Crystal; Space group; Method; Result; observed
IrO2; P42/mnm; r²SCAN; "mean coefficient of linear thermal expansion at 100 K 0.9 ppm/°C; mean coefficient of linear thermal expansion at 200 K 2.2 ppm/°C; mean coefficient of linear thermal expansion at 300 K 3.3 ppm/°C; mean coefficient of linear thermal expansion at 400 K 4.1 ppm/°C; mean coefficient of linear thermal expansion at 500 K 4.6 ppm/°C; mean coefficient of linear thermal expansion at 700 K 5.1 ppm/°C"; linear thermal expansion coefficient = 3.8 10⁻⁶/K (in the basal plane, 300 K)
MnPtF6; R-3; r2SCAN+U; "mean coefficient of linear thermal expansion at 100 K 9.0 ppm/°C; mean coefficient of linear thermal expansion at 200 K 15.8 ppm/°C; mean coefficient of linear thermal expansion at 300 K 18.4 ppm/°C; mean coefficient of linear thermal expansion at 400 K 19.6 ppm/°C; mean coefficient of linear thermal expansion at 500 K 20.0 ppm/°C"; -
Zr2Co2In; P4/mbm; r²SCAN; "mean coefficient of linear thermal expansion at 1000 K 9.9 ppm/°C; mean coefficient of linear thermal expansion at 1300 K 10.0 ppm/°C"; -
chalcopyrite MgGeAs2; -; r²SCAN; "mean coefficient of linear thermal expansion at 100 K 1.5 ppm/°C; mean coefficient of linear thermal expansion at 200 K 4.6 ppm/°C; mean coefficient of linear thermal expansion at 300 K 5.6 ppm/°C; mean coefficient of linear thermal expansion at 400 K 5.9 ppm/°C; mean coefficient of linear thermal expansion at 500 K 6.1 ppm/°C; mean coefficient of linear thermal expansion at 700 K 6.3 ppm/°C"; -
ordered WSe1.5S0.5; P-6m2; r2SCAN+rVV10; "mean coefficient of linear thermal expansion at 100 K 5.0 ppm/°C; mean coefficient of linear thermal expansion at 200 K 6.9 ppm/°C; mean coefficient of linear thermal expansion at 300 K 7.4 ppm/°C; mean coefficient of linear thermal expansion at 400 K 7.6 ppm/°C; mean coefficient of linear thermal expansion at 500 K 7.7 ppm/°C; mean coefficient of linear thermal expansion at 700 K 7.8 ppm/°C"; -
C15 NbCr2; Fd-3m; r²SCAN; "mean coefficient of linear thermal expansion at 1000 K 6.3 ppm/°C; mean coefficient of linear thermal expansion at 1300 K 6.4 ppm/°C"; -
ordered inverse spinel Mg2TiO4; -; r²SCAN; "mean coefficient of linear thermal expansion at 100 K 1.7 ppm/°C; mean coefficient of linear thermal expansion at 200 K 5.5 ppm/°C; mean coefficient of linear thermal expansion at 300 K 7.6 ppm/°C; mean coefficient of linear thermal expansion at 400 K 8.7 ppm/°C; mean coefficient of linear thermal expansion at 500 K 9.3 ppm/°C; mean coefficient of linear thermal expansion at 700 K 9.9 ppm/°C"; Mg2TiO4 (Fd-3m): linear thermal expansion coefficient = 10.97 10⁻⁶/K (298 to 1273 K)
Y4C3; I-43d; r²SCAN; "mean coefficient of linear thermal expansion at 100 K 6.5 ppm/°C; mean coefficient of linear thermal expansion at 200 K 8.8 ppm/°C; mean coefficient of linear thermal expansion at 300 K 9.6 ppm/°C; mean coefficient of linear thermal expansion at 400 K 10.0 ppm/°C; mean coefficient of linear thermal expansion at 500 K 10.2 ppm/°C; mean coefficient of linear thermal expansion at 700 K 10.4 ppm/°C"; -
AlB2-type ZrB2; -; r²SCAN; "mean coefficient of linear thermal expansion at 1000 K 7.4 ppm/°C; mean coefficient of linear thermal expansion at 1300 K 7.5 ppm/°C"; -
calcite-type InBO3; R-3c; r²SCAN; "mean coefficient of linear thermal expansion at 100 K 1.6 ppm/°C; mean coefficient of linear thermal expansion at 200 K 3.8 ppm/°C; mean coefficient of linear thermal expansion at 300 K 4.9 ppm/°C; mean coefficient of linear thermal expansion at 400 K 5.6 ppm/°C; mean coefficient of linear thermal expansion at 500 K 6.0 ppm/°C; mean coefficient of linear thermal expansion at 700 K 6.5 ppm/°C"; -
Zr5ZnSb3; P63/mcm; r²SCAN; "mean coefficient of linear thermal expansion at 100 K 6.4 ppm/°C; mean coefficient of linear thermal expansion at 200 K 8.6 ppm/°C; mean coefficient of linear thermal expansion at 300 K 9.2 ppm/°C; mean coefficient of linear thermal expansion at 400 K 9.4 ppm/°C; mean coefficient of linear thermal expansion at 500 K 9.5 ppm/°C; mean coefficient of linear thermal expansion at 700 K 9.7 ppm/°C"; -
GdTa7O19; P-6c2; r²SCAN; "mean coefficient of linear thermal expansion at 100 K 3.2 ppm/°C; mean coefficient of linear thermal expansion at 200 K 4.8 ppm/°C; mean coefficient of linear thermal expansion at 300 K 5.8 ppm/°C; mean coefficient of linear thermal expansion at 400 K 6.4 ppm/°C; mean coefficient of linear thermal expansion at 500 K 6.8 ppm/°C; mean coefficient of linear thermal expansion at 700 K 7.1 ppm/°C"; -